Computed values

[r2SCAN+U] Zn2NiSeO6 [No. 15]: E_f = -1.2 eV atom⁻¹
[r2SCAN+rVV10] K3GaS3 [P21/c]: E_f = -1.3 eV atom⁻¹
[r2SCAN+rVV10] Na2TlPaTe4 [P2/m]: E_f = -0.9 eV atom⁻¹
[r2SCAN] Zr2ZnSi [Amm2]: E_f = -0.7 eV atom⁻¹
[r2SCAN] Lu5Ni19B6 [P6/mmm]: E_f = -0.5 eV atom⁻¹
[r2SCAN] Cs2SrCaF6 [No. 123]: E_f = -3.7 eV atom⁻¹
[r2SCAN+rVV10] C12H13NO3RuSi [No. 2]: E_f = -0.2 eV atom⁻¹
[r2SCAN+rVV10] Sb2S3 [No. 166]: E_f = -0.2 eV atom⁻¹; vs experimental value: Sb2S3 (amorphous): formation enthalpy = -35.2 kcal/mol, or -0.305 eV/atom (298 K, orange form)
[r2SCAN] Zr2Rh [Pnma]: E_f = -0.6 eV atom⁻¹
[r2SCAN] CrNi2Pt [P4/mmm]: E_f = -0.2 eV atom⁻¹
[r2SCAN+rVV10] Rb2TmYS4 [No. 10]: E_f = -2.2 eV atom⁻¹
[r2SCAN] V12CoSn3 [No. 47]: E_f = -0.1 eV atom⁻¹